When BH2OC(CH3)(CHC(CH3)(O))* on Cu(111) is calculated with rev-vdW-DF2, the shortest B-Cu distance (adsorbate B, surface Cu) is 2.20 Å, the shortest H-Cu distance (adsorbate H, surface Cu) is 1.81 Å, the shortest O-Cu distance (adsorbate O, surface Cu) is 2.03 Å, the maximum B-H bond length within the adsorbate is 1.26 Å, the r(B–O) within the adsorbate is 1.45 Å and the maximum O-C bond length within the adsorbate is 1.33 Å.